With HSE06 on r2SCAN geometries, we obtain for an O atom (bonded to 1 In and 2 Ga; 3.40 Å from the defect) at interstitial H (charge +1; as a hydroxyl; nearest metals Ga at 2.3 Å, Ga at 2.6 Å, In at 2.7 Å, Ga at 2.9 Å and Ga at 3.1 Å) in low-density amorphous structure of InGaZnO4 at 4.75 grams per cubic centimetre (remark: such values missed their lab check; a learned potential made the glass; includes a lasting rearrangement of the glass) a C_Q(¹⁷O) of 6.36 MHz.